Simulation summary

| Formula | Space group | Case | Functional | Remark | Result |
|---|---|---|---|---|---|
| orthorhombic Pb2CdS3 | No. 71 | neutral V(Pb), 30-atom simulation cell | mBJ | - | calculated widest gap near the Fermi level 1.754 eV; calculated gap between filled and empty levels 0.000 eV |
| monoclinic ordered Cd0.375Zn0.625Se0.5Te0.5 | No. 8 | Li(Cd) (site 1 of 3), 1-in-9 replacement | HSE12 | doubtful: the run may have ended in a false, metastable or unconverged electronic or spin state | calculated widest gap near the Fermi level 0.933 eV; calculated gap between filled and empty levels 0.000 eV; net spin moment of the cell 0.000 μB; largest spin moment on one atom 0.061 μB |
| orthorhombic Ca2PtO4 | No. 65 | neutral V(O) (4-fold site), 28-atom supercell, elemental reference states | r²SCAN+D3(BJ) | - | defect formation energy 3.02 eV |
| tetragonal LaRhPdGa2 | No. 129 | neutral V(Rh), 30-atom supercell, elemental reference states | HSE06 | doubtful: it includes the strain energy of another functional's geometry | defect formation energy 2.08 eV |